{"formula": "Zn₂Ga₂N₂SO", "sg": "Pm, no. 6", "xc": "PBEsol", "remark": "doubtful: the gap is so narrow that the bands may be inverted", "hole eff. mass (directional harmonic avg.) [mₑ]": 0.306}
{"formula": "SrMnWO6", "sg": "P312", "xc": "r2SCAN", "E_form [eV/atom]": -2.56}
{"formula": "PbRhF₆ (lead rhodium fluoride)", "sg": "R3̄m, no. 166", "xc": "LDA", "remark": "doubtful: the smearing may have much effect on the result", "density of states within about 0.2 eV of the Fermi energy [states/eV per atom]": 0.813, "near-EF spin polarization [%]": -66.39, "largest local spin magnetic moment μ_spin [μB]": 0.496}
{"formula": "Ge₂Si₃", "sg": "Imma, no. 74", "case": "under biaxial strain of +2% in the (010) plane", "xc": "HSE06", "calculated energy gap [eV]": 0.92}
{"formula": "Sc₂TiAs₃ (scandium titanium arsenide)", "sg": "I4/mmm, no. 139", "xc": "LDA", "remark": "doubtful: it includes the strain energy of another functional's geometry", "E_form [eV/atom]": -1.24}
{"formula": "W₄SiC", "sg": "P4/mcc, no. 124", "xc": "PET-MAD-S 1.6 (machine-learned potential)", "remark": "without LO-TO splitting", "highest Γ-point phonon frequency [cm⁻¹]": 586}
{"formula": "CuH", "sg": "P63mc", "case": "+2.4% biaxial strain in the (0001) plane, other dimensions held", "xc": "LDA", "calculated energy gap [eV]": 0.59}
{"formula": "B2 TiRu", "sg": "Pm3̄m, no. 221", "case": "shear strain of +2.25% between the [110] and [001] directions", "xc": "vdW-DF3-opt2", "density of states within about 0.2 eV of the Fermi energy [states/eV per atom]": 0.261, "⟨vF⟩ [10⁵ m/s]": 7.185, "strain energy [meV per atom]": 1.957, "shear stress [GPa]": 1.967}
{"formula": "PdCoNiAuIn₆", "sg": "Pm, no. 6", "case": "under biaxial strain of +3% in the (001) plane", "xc": "PBEsol", "remark": "doubtful", "strain energy [meV per atom]": 17.56}
{"formula": "intermetallic CrMnCo₄Al₂", "sg": "P4/mmm, no. 123", "xc": "PBEsol", "C44 [GPa]": 159.9, "isotropic Poisson ratio (VRH)": 0.298, "polycrystalline longitudinal sound velocity [km/s]": 6.924, "S-wave velocity of the polycrystalline material [km/s]": 3.712, "θD^el [K]": 552.0}
{"formula": "neptunium(IV) fluoride (NpF₄)", "sg": "I4₁/amd, no. 141", "xc": "SevenNet-0 (machine-learned potential)", "remark": "doubtful: it relaxed to a cell whose proportions differ from the given one's by over 8%", "frequency of the lowest Γ-point optical mode (negative values denote imaginary frequencies) [cm⁻¹]": 48.89}
{"formula": "intermetallic Pd₂Ni", "sg": "I4/mmm, no. 139", "case": "FM state", "xc": "WC", "calculated energy gap [eV]": 0.00}
{"formula": "GeBi₂Te₄", "sg": "I4̄m2, no. 119", "xc": "r²SCAN+SOC", "remark": "doubtful: it includes the strain energy of another functional's geometry", "E_form [eV/atom]": -0.01, "expt.": "GeBi2Te4 (R-3m): formation enthalpy = -114 kJ/mol"}
{"formula": "V2CO", "sg": "P63/mmc", "case": "+3.6% shear strain between [0001] and [1-100]", "xc": "PBEsol+DMFT", "highest long-lived on-site d-electron moment in the paramagnetic (PM) phase [μB]": 0.200, "maximum equal-time d-shell moment [μB]": 1.766, "effective mass enhancement": 1.335}
{"formula": "OsCuC₅N₆O", "sg": "I4mm, no. 107", "xc": "PBEsol", "net magnetization [μB per atom]": 0.07}
{"formula": "Zr₄NbN₅ (zirconium niobium nitride)", "sg": "R3̄m, no. 166", "xc": "r2SCAN", "calculated energy gap [eV]": 0.00}